Calculated properties

When Cl trapped at a vacancy of N in Ti2AlN in P63/mmc (Cl next to 6 Ti, including the vacancy's formation, Cl taken from Cl2 gas, removed N referred to the pure element) is calculated with RPBE on rescaled r2SCAN geometries (remark: not checked against measurements), the solution energy without ZPE correction is 4.31 eV and the dissolution energy with r2SCAN zero-point correction is 4.37 eV.
We ran r2SCAN meta-GGA on an O atom (bonded to 3 In and 1 Zn at 1.90 to 2.21 Å) in non-crystalline In-Zn oxide of metal composition In:Zn = 1:2 (melt-quench model no. 5, without defects) (remark: such values missed their lab check; a learned potential made the glass) and found that its C_Q(¹⁷O) is -2.42 MHz and its EFG tensor asymmetry is 0.38.
We ran DFT (PBEsol) on wurtzite AlN with Mg on 6.25% of the cation sites and Mo on 2.08% of the cation sites (stress-free, one quasi-random Al44Mg3MoN48 cell, uniform polarization reversal through the layered hexagonal structure) (remark: the same calculation in r2SCAN+rVV10 missed its lab check; real films switch at far lower fields) and found that its forward-switching intrinsic E_c, from the steepest gradient of the energy–polarization path is 21.7 MV/cm and its E_c,int from the path's maximum slope, backward direction is 22.9 MV/cm.
We ran PBEsol on HSE06 geometries on a Si dangling bond (backed by two Ge and one Si) with added Cl (charge 0; 0.1 Å into the Si0.75Ge0.25 from the Si0.75Ge0.25/SiO2 interface at the channel's lower face; nearest its centre are Cl at 1.0 Å, Si at 1.0 Å and Ge at 2.7 Å) in a stack of HfO2/SiO2 bilayer on (001)-oriented Si0.75Ge0.25 epitaxially strained to the Si lattice (remark: atoms' shifts narrowly missed their lab check; one small model of the interface; the alloy is an ordered stand-in) and found that its initial-state Si 2p binding energy shift due to the defect, for a single atom 3.8 Å from the defect centre is 0.06 eV, its initial-state O 1s binding energy shift due to the defect, for a single atom 3.9 Å from the defect centre is -0.06 eV, its defect-induced O 1s core-level binding energy shift (initial-state approximation, single atom at 4.1 Å from the defect centre, lower-valued of 2 groups there) is 0.02 eV, its defect-induced O 1s BE shift without final-state effects (one atom 4.1 Å from the defect center, higher signed value of the 2 site types there) is 0.10 eV, its mean defect-induced chemical shift of the silicon 2p binding energy (initial state, 2 atoms at 4.3 Å from the defect centre) is 0.01 eV and its initial-state Si 2p binding energy shift due to the defect, for a single atom 4.4 Å from the defect centre is 0.00 eV.
When a surface Al atom (bonded to 3 N, and to F of the adsorbate; 0.1 Å above the adsorbate-free surface's top heavy atom; one of 3 alike) beside reacted hexafluorobutadiene (split into 3 × F (on Al) and C4F3 (on Al and N)) on clean AlN(10-10) surface (coverage 1.08 × 10¹⁴ cm⁻²) is calculated with r2SCAN ΔSCF on r2SCAN+rVV10 geometries (remark: its lab check passed, but had no case like this; other products may be lower), the Al 2p3/2 relative binding energy (substrate line set to zero) is 0.54 eV, the Al 2p3/2 BE shift from the substrate line (initial-state part only) is 0.07 eV and the relaxation contribution to the Al 2p3/2 chemical shift with respect to the substrate peak is 0.47 eV.
When RuCl2(CO)3 adsorbed on Ru/Si-terminated CsCl-type RuSi(110) precovered with 16.5 Ru per nm² (0.97 nm² cell) is calculated with optB88-vdW//rev-vdW-DF2 (remark: the same calculation in rev-vdW-DF2 missed its lab check on clean surfaces; the program warned about an electronic state; an adsorbed state may be short-lived; it may split as it lands), the adsorption energy, with more negative values meaning stronger binding is -5.83 eV and the change in E_ads with respect to the pristine surface (positive = less strongly bound) is -2.74 eV.
When diffusion of the pair of substitutional Mn and a vacancy on Al sites along the Σ5 (210)[001] symmetric tilt grain boundary in L12 Al3Sc is calculated with RPBE (remark: not checked against measurements), the energy change on moving the defect from bulk Al3Sc to the boundary (negative if energetically favourable) is -1.39 eV.
We ran rev-vdW-DF2 on the band of the rock of CH3 bonded to C (mixed with the rock of CH3 bonded to N; one mode per cell) at the reacting site after the step (O)2Hf(NEtMe)2* + H2O → (O)2Hf(NEtMe)(OH)* + HNEtMe (earlier: Hf(NEtMe)4 binds at O-H and loses NEtMe as HNEtMe, then the grafted group loses NEtMe as HNEtMe to another O-H) on OH-terminated amorphous SiO2 (4.1 OH nm⁻²) (lateral cell size 1.5 nm²) (remark: not checked against measurements; one small patch, and a learned potential made the glass; the product may have lower forms) and found that its IR intensity per cell with the field normal to the surface is 1.4 km/mol.